Simulation summary

compound; case; theory; remark; ground-state Bader charge of F [e]; Bader atomic charge q(F) in the core-hole final state, hole charge counted [e]; ΔN_Bader of the adsorbate (core-hole state minus ground state, overestimates charge transfer)
Ir(111), with a quarter layer of O in fcc hollows (2×2); "F atom (bonded to Ta; F-Ta 1.85 Å; one of 2 alike) of intact adsorbed TaF5, coverage 0.98 per nm²"; r2SCAN on r2SCAN+rVV10 geometries; a bond of the surface opens; -0.62; 0.05; 0.49